Simulation summary

| Crystal | Symmetry | Method | Modulus of rigidity [GPa] | Young's modulus E [GPa] | Poisson ratio (ν) | Density [g/cm3] | B [GPa] | Universal elastic anisotropy index |
|---|---|---|---|---|---|---|---|---|
| BaCuSi3 | I4mm, No. 107 | r²SCAN | 52.5 | 126 | 0.20 | 4.89 | 70.2 | 0.46 |
| Ba8RhAu2 | C2/m, No. 12 | r2SCAN+rVV10 | 4.7 | 12.4 | 0.32 | 4.79 | 11.6 | 2.4 |
| Mg3CuAg4 | I4/mmm | r²SCAN | 26.7 | 72.0 | 0.35 | 6.95 | 80.0 | 5.5 |
| TiV2C | Cmcm, No. 63 | r²SCAN | 123 | 313 | 0.27 | 5.87 | 225 | 0.29 |
| SrYAuSe3 | Cmcm, No. 63 | r2SCAN+rVV10 | 18.7 | 50.4 | 0.35 | 6.75 | 54.7 | 5.1 |
| SrLa2In3 | P4/mmm | r²SCAN | 20.3 | 52.6 | 0.29 | 6.17 | 42.3 | 2.3 |
| Sc6IrO12 | R-3 | r²SCAN | 76.7 | 201 | 0.31 | 5.06 | 178 | 0.64 |
| Sc4W2In3C3 | C2/c | r²SCAN | 82.8 | 204 | 0.23 | 7.75 | 126 | 0.04 |